First-principles data

Formula  System  Theory  Remark  Interatomic distance from magnesium to the carbon atom of the leaving ligand in the reactant [angstrom]  Wiberg-Mayer bond order to the leaving group (total)  Total Bader charge of the departing ligand in the reactant complex [e]  Unrelaxed electronic dissociation energy [kJ/mol]
gas-phase reaction Mg(acac)2(C2H4) → Mg(acac)2 + C2H4  acac: acetylacetonato  PBE0-D3(BJ)  a ligand is only loosely held  3.422  0.00  0.01  20